Calculated properties

Within rev-vdW-DF2//r²SCAN+rVV10, the etch step (*N)2(*NH)SiF + HF(g) + NH3(g) → (*N)2SiF2···*NH2 + NH3(g) (HF adding across the Si-N back bond (to *NH), with NH3 as the proton's relay) on β-Si3N4(0001) with surface densities of 6.0 NH2/nm² and 6.0 NH/nm² (1.50 nm² cell) (remark: not checked against measurements) is found to have an initial-state coadsorption energy E_coads for both molecules (negative values indicate binding) of -1.17 eV, a ΔE (separated reactants → separated products) of 0.18 eV, a reaction energy to the adsorbed products, referenced to the separated reactants, excluding desorption of -0.24 eV and a desorption energy of the product molecule of 0.42 eV.
The etch step (*O)Si(CH3)3 + HF(g) + H2O(g) → (*O)SiF(CH3)2 + CH4(g) + H2O(g) (HF replacing CH3, with H2O as the proton's relay) on α-cristobalite SiO2(101) surface with 2.4 trimethylsiloxy groups/nm² and 2.4 OH/nm² (1.63 nm² cell) was studied in RPBE//r²SCAN+rVV10 (remark: not checked against measurements), where its initial-state coadsorption energy E_coads for both molecules (negative values indicate binding) equals -0.50 eV, its ΔE (separated reactants → separated products) equals -2.16 eV, its reaction energy to the adsorbed products, referenced to the separated reactants, excluding desorption equals -1.75 eV and its desorption energy (E_des) of both product molecules equals -0.41 eV.